ZrTiO4, (110) film, about 7 Å thick ({100} on the underlying tetragonal axes), with S for the outermost O / DFT-PBEsol / ionization potential (IP) 6.8 eV
CdAs2 (space group Pna21), (100) surface, 10.3 Å film / hybrid DFT (HSE06) / ionization potential (IP) 4.9 eV